Simulation summary

With DFT-r2SCAN, we obtain for iron diffusion via vacancies in IrSi (space group Pnma, #62) (Ir-substitutional, in a pair with V_Ir, axes chosen so that c > a > b, rich limits at Δμi = 0 or zero vacancy formation energy, whichever is reached first, without other compounds) (remark: this method missed its lab check; an upper bound; diffusion in real samples may be far faster) a diffusion activation energy at the equilibrium vacancy concentration under Ir-rich conditions of 4.78 eV and a diffusion activation energy at the equilibrium vacancy concentration under Si-rich conditions of 3.32 eV.

With optB86b-vdW on r2SCAN geometries, we obtain for osmium diffusion via vacancies in VN (space group P-6m2, #187) (substitutional on the V site, paired with a V vacancy, chemical potentials limited by the elemental phases or spontaneous vacancy formation, competing compounds neglected) (remark: the same calculation in r2SCAN missed its lab check; diffusion in real samples may be far faster) a diffusion activation energy at the equilibrium vacancy concentration under V-rich conditions of 7.12 eV and a diffusion activation energy at the equilibrium vacancy concentration under N-rich conditions of 4.38 eV.

Calculations on antimony diffusion via vacancies in IrO2 (space group P42/mnm, #136) (at an Ir lattice site with a paired Ir vacancy, rich limits bounded by the pure elements or by spontaneously forming vacancies, no competing compounds included) with RPBE on r2SCAN geometries (remark: the same calculation in r2SCAN missed its lab check; a structure wasn't relaxed in its final electronic state; diffusion in real samples may be far faster) yield a diffusion activation energy at the equilibrium vacancy concentration under Ir-rich conditions of 6.17 eV and a diffusion activation energy at the equilibrium vacancy concentration under O-rich conditions of 4.34 eV.

Calculations on antimony diffusion via vacancies in TaC (space group Fm-3m, #225) (at a C lattice site with a paired C vacancy, rich limits bounded by the pure elements or by spontaneously forming vacancies, no competing compounds included) with PBEsol on r2SCAN geometries (remark: the same calculation in r2SCAN missed its lab check; may not be converged with the cell's size; diffusion in real samples may be far faster) yield a diffusion activation energy at the equilibrium vacancy concentration under Ta-rich conditions of 3.43 eV and a diffusion activation energy at the equilibrium vacancy concentration under C-rich conditions of 3.86 eV.

Calculations on niobium diffusion via vacancies in AlTi2N (space group P63/mmc, #194) (replacing aluminum, with an aluminum-site vacancy as its partner) with DFT-r2SCAN (remark: this method missed its lab check; diffusion in real samples may be far faster) yield an activation energy for diffusion including the vacancy formation energy relative to bulk aluminum of 4.21 eV.

Calculations on Co migration by the vacancy mechanism in Ni2Si (space group Pnma) (on Ni's site, paired with a vacancy of Ni, axes b < a < c, rich limits set by the pure elements or spontaneous vacancies, ignoring other compounds) with RPBE on r2SCAN geometries (remark: the same calculation in r2SCAN missed its lab check; diffusion in real samples may be far faster) yield a diffusion activation energy at the equilibrium vacancy concentration under Ni-rich conditions of 2.30 eV and a diffusion activation energy at the equilibrium vacancy concentration under Si-rich conditions of 1.52 eV.

With RPBE on r2SCAN geometries, we obtain for platinum diffusion via vacancies in Ti2CN (space group I41/amd, #141) (ordered compound, not a random alloy, X_Ti–V_Ti pair (X = migrating atom)) (remark: the same calculation in r2SCAN missed its lab check; diffusion in real samples may be far faster) an activation energy for diffusion including the vacancy formation energy relative to bulk titanium of 8.14 eV.

Calculations on beryllium diffusion via vacancies in Ti (space group P63/mmc, #194) (replacing titanium, with a titanium-site vacancy as its partner) with PBEsol on r2SCAN geometries (remark: the same calculation in r2SCAN missed its lab check on differences between solutes) yield an Ea for diffusion, equilibrium cv of 3.19 eV and an activation energy of diffusion at a fixed vacancy concentration of 0.98 eV.

Calculations on iridium diffusion via vacancies in TiSi2 (space group Cmcm, #63) (replacing titanium, paired with a titanium vacancy, axes a < c < b, rich limits from the pure elements or spontaneous vacancy formation, competing compounds not considered) with PBEsol on r2SCAN geometries (remark: the same calculation in r2SCAN missed its lab check; diffusion in real samples may be far faster) yield a diffusion activation energy at the equilibrium vacancy concentration under Ti-rich conditions of 6.94 eV and a diffusion activation energy at the equilibrium vacancy concentration under Si-rich conditions of 4.92 eV.

With PBEsol on r2SCAN geometries, we obtain for Sb migration by the vacancy mechanism in AuAl2 (space group Fm-3m) (on Al's site, paired with a vacancy of Al, rich limits set by the pure elements or spontaneous vacancies, ignoring other compounds) (remark: the same calculation in r2SCAN missed its lab check; diffusion in real samples may be far faster) a diffusion activation energy at the equilibrium vacancy concentration under Au-rich conditions of 1.78 eV and a diffusion activation energy at the equilibrium vacancy concentration under Al-rich conditions of 2.46 eV.

Calculations on Ag migration by the vacancy mechanism in NbSi2 (space group P6222) (on Si's site, paired with a vacancy of Si, rich limits set by the pure elements or spontaneous vacancies, ignoring other compounds) with DFT-r2SCAN (remark: this method missed its lab check; diffusion in real samples may be far faster) yield a diffusion activation energy at the equilibrium vacancy concentration under Nb-rich conditions of 2.37 eV and a diffusion activation energy at the equilibrium vacancy concentration under Si-rich conditions of 3.17 eV.

Calculations on Zr migration by the vacancy mechanism in Pd2Si (space group P-62m) (on Pd's site, paired with a vacancy of Pd, rich limits set by the pure elements or spontaneous vacancies, ignoring other compounds) with DFT-r2SCAN (remark: this method missed its lab check; the whole cell distorts, so it may depend on the cell's size; diffusion in real samples may be far faster) yield a diffusion activation energy at the equilibrium vacancy concentration under Pd-rich conditions of 2.84 eV and a diffusion activation energy at the equilibrium vacancy concentration under Si-rich conditions of 1.80 eV.

Calculations on iridium diffusion via vacancies in AlRh (space group Pm-3m, #221) (from Ir_Al plus V_Al, ground-state pair has Ir moved to the Rh sublattice, rich-limit chemical potentials from the elements or vanishing vacancy formation energy, competing compounds neglected) with optB86b-vdW on r2SCAN geometries (remark: the same calculation in r2SCAN missed its lab check; an upper bound; diffusion in real samples may be far faster) yield a diffusion activation energy at the equilibrium vacancy concentration under Rh-rich conditions of 1.88 eV and a diffusion activation energy at the equilibrium vacancy concentration under Al-rich conditions of 3.61 eV.

Calculations on sodium diffusion via vacancies in Au (space group Fm-3m, #225) (replacing gold, with a gold-site vacancy as its partner) with DFT-r2SCAN (remark: this method missed its lab check on differences between solutes) yield an Ea for diffusion, equilibrium cv of 0.88 eV and an activation energy of diffusion at a fixed vacancy concentration of 0.45 eV.

Calculations on niobium diffusion via vacancies in Hf (space group P63/mmc, #194) (replacing hafnium, with a hafnium-site vacancy as its partner) with DFT-r2SCAN (remark: this method missed its lab check on differences between solutes) yield an Ea for diffusion, equilibrium cv of 3.23 eV and an activation energy of diffusion at a fixed vacancy concentration of 0.71 eV.

Calculations on potassium diffusion via vacancies in MoC (space group P-6m2, #187) (at a Mo lattice site with a paired Mo vacancy, rich limits bounded by the pure elements or by spontaneously forming vacancies, no competing compounds included) with RPBE on r2SCAN geometries (remark: the same calculation in r2SCAN missed its lab check; diffusion in real samples may be far faster) yield a diffusion activation energy at the equilibrium vacancy concentration under Mo-rich conditions of 6.89 eV and a diffusion activation energy at the equilibrium vacancy concentration under C-rich conditions of 6.53 eV.

With optB86b-vdW on r2SCAN geometries, we obtain for iron diffusion via vacancies in WC (space group P-6m2, #187) (at a C lattice site with a paired C vacancy, rich limits bounded by the pure elements or by spontaneously forming vacancies, no competing compounds included) (remark: the same calculation in r2SCAN missed its lab check; an upper bound; a lower path may be missing; diffusion in real samples may be far faster) a diffusion activation energy at the equilibrium vacancy concentration under W-rich conditions of 3.84 eV and a diffusion activation energy at the equilibrium vacancy concentration under C-rich conditions of 4.33 eV.

With PBEsol on r2SCAN geometries, we obtain for chromium diffusion via vacancies in Al3Ru2 (space group I4/mmm, #139) (at an Al lattice site with a paired Al vacancy, rich limits bounded by the pure elements or by spontaneously forming vacancies, no competing compounds included) (remark: the same calculation in r2SCAN missed its lab check; an upper bound; diffusion in real samples may be far faster) a diffusion activation energy at the equilibrium vacancy concentration under Ru-rich conditions of 2.63 eV and a diffusion activation energy at the equilibrium vacancy concentration under Al-rich conditions of 3.75 eV.

With PBEsol on r2SCAN geometries, we obtain for tin diffusion via vacancies in ZrC (space group Fm-3m, #225) (at a C lattice site with a paired C vacancy, rich limits bounded by the pure elements or by spontaneously forming vacancies, no competing compounds included) (remark: the same calculation in r2SCAN missed its lab check; diffusion in real samples may be far faster) a diffusion activation energy at the equilibrium vacancy concentration under Zr-rich conditions of 2.88 eV and a diffusion activation energy at the equilibrium vacancy concentration under C-rich conditions of 3.85 eV.

With DFT-r2SCAN, we obtain for copper diffusion via vacancies in Mo3Si (space group Pm-3n, #223) (at a Mo lattice site with a paired Mo vacancy, rich limits bounded by the pure elements or by spontaneously forming vacancies, no competing compounds included) (remark: this method missed its lab check; an upper bound; diffusion in real samples may be far faster) a diffusion activation energy at the equilibrium vacancy concentration under Mo-rich conditions of 3.96 eV and a diffusion activation energy at the equilibrium vacancy concentration under Si-rich conditions of 3.52 eV.

Calculations on Pt migration by the vacancy mechanism in MoN (space group Pnma) (on Mo's site, paired with a vacancy of Mo, axes b < c < a, rich limits set by the pure elements or spontaneous vacancies, ignoring other compounds) with PBEsol on r2SCAN geometries (remark: the same calculation in r2SCAN missed its lab check; the perfect host can distort, which makes this less sure; a structure wasn't relaxed in its final electronic state; diffusion in real samples may be far faster) yield a diffusion activation energy at the equilibrium vacancy concentration under Mo-rich conditions of 3.50 eV and a diffusion activation energy at the equilibrium vacancy concentration under N-rich conditions of 2.43 eV.

With optB86b-vdW on r2SCAN geometries, we obtain for cobalt diffusion via vacancies in RhSi (space group Pnma, #62) (Si-substitutional, in a pair with V_Si, axes chosen so that c > a > b, rich limits at Δμi = 0 or zero vacancy formation energy, whichever is reached first, without other compounds) (remark: the same calculation in r2SCAN missed its lab check; diffusion in real samples may be far faster) a diffusion activation energy at the equilibrium vacancy concentration under Rh-rich conditions of 1.87 eV and a diffusion activation energy at the equilibrium vacancy concentration under Si-rich conditions of 3.44 eV.

Calculations on Sc migration by the vacancy mechanism in Mo (space group Im-3m) (on Mo's site, paired with a vacancy of Mo) with PBEsol on r2SCAN geometries (remark: the same calculation in r2SCAN missed its lab check on differences between solutes) yield an Ea for diffusion, equilibrium cv of 4.22 eV and an activation energy of diffusion at a fixed vacancy concentration of 1.24 eV.